Computed values

At the HSE06@PBE level, beta-O3Sb2 (001) (5.4 Å thick) shows an ionization potential of 6.46 eV. According to TM, a neutral vacant iridium site in Al3Ir2RhZr3 (No. 157) (27-atom simulation cell) has a density of states within about 0.4 eV of the Fermi energy of 0.615 states/eV per atom. According to r2SCAN meta-GGA, a neutral vacant cesium site in CsHgNaTe2 (No. 12) (30-atom simulation cell) has a net spin magnetization integrated over the cell of 0.977 μ_B and a max. atomic spin moment ms of 0.082 μ_B. According to rev-vdW-DF2, a niobium dopant on a bismuth site in Bi2GeTe4 (No. 166) (1 out of 8) has a net spin magnetization integrated over the cell of 1.993 μ_B and a max. atomic spin moment ms of 1.254 μ_B. According to DFT-LDA, AgBa4Li3Pd4Zn4 (No. 160) (remark: doubtful: it includes the strain energy of another functional's geometry) has a ΔEf of -0.37 eV per atom. At the HSE06 hybrid DFT level, the (110) surface of WSb2S (C2/m) (12.5 Å film) shows a conduction band minimum below the vacuum level of 4.49 eV. At the MEAM (force field) level, Al6Fe5 (No. 71) shows a Voigt–Reuss–Hill shear modulus of 51.18 GPa, a Young's modulus (Voigt–Reuss–Hill average) of 132.1 GPa, a Voigt-Reuss-Hill Poisson ratio ν_VRH of 0.290, a longitudinal sound velocity vl (polycrystalline) of 5.905 km/s, a shear sound speed (polycrystalline) of 3.210 km/s and a Debye characteristic temperature from elastic data of 448.8 K. At the DFT (PBEsol) level, InSbSn2 (110) (No. 122) (9.3 Å thick) shows an E_surf of 0.54 J m-2. At the DFT (PBEsol) level, MgPb3S4 (No. 166) shows a Voigt–Reuss–Hill shear modulus of 31.86 GPa, a Young's modulus (Voigt–Reuss–Hill average) of 81.91 GPa, an elastic constant C11 of 97.91 GPa, an elastic constant C12 of 41.30 GPa and an elastic constant C13 of 49.00 GPa. According to r²SCAN+rVV10, the (010) surface of Hf2N2O (P21/m) (3.4 Å film) has an E_surf of 1.67 J m-2. At the PET-OMat-S (machine-learned potential) level, a neutral C vacancy (next to 6 V) in VNbCSn (P-3m1) (32-atom cell, from the pure elements) shows a ΔEf of 2.32 eV. According to r2SCAN meta-GGA, VPd2Cu (Cmmm) has a density of states within about 0.4 eV of the Fermi energy of 0.824 states/eV per atom. According to v2-sregTM, In3Ir2 (0001) (No. 164) (16.5 Å thick) has a workfunction of 4.34 eV. According to HSE06 hybrid DFT, Cs6Tl3Ti3Br17Cl (I4mm) has a calculated HOMO-LUMO gap of 2.534 eV and a max. atomic spin moment ms of 0.904 μ_B. At the PET-OMAD-S+D3(BJ) (machine-learned potential) level, a neutral indium-on-gallium antisite in ordered In0.6Ga0.4N (No. 44) (30-atom supercell, referenced to the pure elements) shows a ΔEf of 1.25 eV. At the AM05 level, B2Fe5 (No. 65) (remark: doubtful: it includes the strain energy of another functional's geometry) shows a ΔEf of -0.25 eV per atom. According to HISS, Bi2F8Fe (110) (No. 12) (11.5 Å thick) has a net magnetic moment μ of 0.36 μB/atom. At the DFT (PBEsol) level, Ba2Bi2In2P (010) (No. 12) (10.8 Å thick) shows an E_surf of 0.62 J m-2. At the DFT-LDA level, Hf6PtGe2 (P31m) shows a density of states within about 0.4 eV of the Fermi energy of 0.897 states/eV per atom. At the r2SCAN meta-GGA level, MnNaO4Rb2 (No. 11) shows a max. atomic spin moment ms of 1.547 μ_B. According to HSE06 hybrid DFT, C3Nb3Ti (No. 160) has a density of states within about 0.4 eV of the Fermi energy of 0.403 states/eV per atom. At the r2SCAN meta-GGA level, a neutral Ta vacancy in TaNbW2S8 (P-6m2) (48-atom cell, from the pure elements) (remark: doubtful: it includes the strain energy of another functional's geometry) shows a ΔEf of 5.64 eV. At the r2SCAN meta-GGA level, the (11-20) surface of PbSnSe2 (R-3m) (10.6 Å film) shows an E_surf of 0.42 J m-2. At the HISS level, MnPd4Ti3 (No. 123) shows a density of states within about 0.2 eV of the Fermi energy of 0.417 states/eV per atom. At the BLYP level, the (10-10) surface of CaLa2Te3 (P-3m1) (15.5 Å film) shows a density of states within about 0.2 eV of the Fermi energy of 0.726 states/eV per atom. At the PET-OMAD-S (machine-learned potential) level, neutral hydrogen at an interstitial site in Ag2Ca3Zn (No. 65) (24-atom supercell, referenced to the pure elements) shows a ΔEf of -0.35 eV. According to r2SCAN meta-GGA, the (110) surface of HfZr2TiN4 (P4mm) (9.0 Å film) has an average nearest-neighbor distance of 2.124 angstrom, a separation of the film's two opposite outermost atomic planes of 6.900 angstrom and a min. internuclear distance of 1.978 angstrom. At the HSE06 hybrid DFT level, ordered Rb0.6Li0.4I (010) (No. 71) (12.2 Å thick) shows a calculated electronic band gap of 4.29 eV. At the WC level, a neutral Co vacancy in ScCoP (P31m) (27-atom cell) (remark: doubtful: the result may owe much to the strain of another method's geometry) shows a net spin magnetization integrated over the cell of 4.637 μ_B and a max. atomic spin moment ms of 0.772 μ_B. At the DFT (PBEsol) level, a neutral vacant copper site in Al4CuNi3 (No. 229) (32-atom simulation cell) shows a density of states within about 0.4 eV of the Fermi energy of 0.379 states/eV per atom. At the PBEsol+DMFT level, a 2D form of S4SnV (No. 13) (2 layers thick) shows a maximum PM-phase persistent d-shell moment of 0.910 μ_B, a largest instantaneous d-shell moment m_inst of 1.899 μ_B and a mass enhancement m*/m of 2.181. According to HSE06 hybrid DFT, the (110) surface of Zr3AuC (Cmcm) (6.5 Å film) has a density of states within about 0.2 eV of the Fermi energy of 0.465 states/eV per atom.